First-principles data

| compound | symmetry | case | functional | remark | result |
|---|---|---|---|---|---|
| MgGa2TiO6 | Imma | - | r2SCAN | - | volume 10.6 Å³ per atom |
| Sm2MoMn2FeGe4 | P-4m2 | - | r2SCAN | - | energy above competing phases 17 meV/atom; states at Fermi level 0.27 per eV per atom |
| VOF | P1 | - | r²SCAN+U | - | bulk modulus 162 GPa |
| diiron nickel tetraoxide (NiFe2O4) | No. 74 | (001) face | r2SCAN | may be polar | surface energy 1.27 J/m² |
| Sc4MnRuIn2 | No. 123 | (112) face | r2SCAN | - | surface energy 1.21 J/m² |
| Al4Ge3 | P-4m2 | - | r2SCAN | - | volume 19.1 Å³ per atom |
| MgZnGa2O5 | No. 1 | NM calculation | r²SCAN+U | - | density 5.24 g/cm³ |
| FePdTeO6 | No. 149 | - | r²SCAN+U | - | theoretical least direct gap 0.92 eV |
| InTi2RuO5 | No. 63 | - | r²SCAN+U | - | density 5.74 g/cm³; energy above competing phases 331 meV/atom; states at Fermi level 0.16 per eV per atom |
| NiCO3·5H2O | No. 2 | - | r²SCAN+rVV10 | - | density 2.37 g/cm³; energy above competing phases 24 meV/atom; cohesive energy 4.08 eV/atom |
| CoMnTe | F-43m | (110) surface | r2SCAN | - | work function 4.05 eV |
| Sr5GeAs2 | No. 2 | - | r2SCAN | - | formation energy -1.08 eV per atom |
| CaMnHf2Se6 | No. 10 | - | r2SCAN | - | largest atomic moment 4.43 μB; magnetisation 0.00 T; lead of parallel spins over the best other order -11 meV per magnetic atom |
| BaCuGaP2 | No. 66 | - | r2SCAN | - | density 5.35 g/cm³; energy above competing phases 23 meV/atom; cohesive energy 3.84 eV/atom; states at Fermi level 0.03 per eV per atom |
| Fe2GaCrO6 | No. 33 | - | r²SCAN+U | - | shear modulus 79 GPa; Young's modulus 208 GPa |
| Sr2Ca3O5 | C2/m | - | r2SCAN | - | density 4.13 g/cm³; energy above competing phases 27 meV/atom; cohesive energy 5.50 eV/atom |
| BaYCuFeO5 | No. 99 | - | r2SCAN | - | density 6.14 g/cm³; energy above competing phases -7 meV/atom; cohesive energy 5.65 eV/atom |
| MgB2C6 | P21/c | - | r2SCAN | - | volume 9.6 Å³ per atom |
| magnesium fluosilicate (MgSiF6) | No. 148 | - | r2SCAN | - | net magnetic moment 0.00 μB per atom |
| Cs2NaEuF6 | No. 225 | - | HSE06 | - | theoretical least direct gap 5.26 eV |
| CuAlSn2 | No. 4 | - | r2SCAN | - | volume 24.2 Å³ per atom |
| HfTaCrMn2SiH3 | No. 8 | double counting: fixed, bands: r2scan, kelvin: 600 | r²SCAN+DMFT at 600 K with a fixed double counting, paramagnetic | - | paramagnet's gap by DMFT 0.0 eV; paramagnet's largest lasting local moment along one axis by DMFT 1.12 μB; largest instantaneous local moment along one axis by DMFT 2.23 μB |
| Ba4As2Te | P-4 | - | HSE06 | - | theoretical band gap 1.66 eV |
| W2CuSn | No. 25 | - | r2SCAN | - | volume 17.9 Å³ per atom |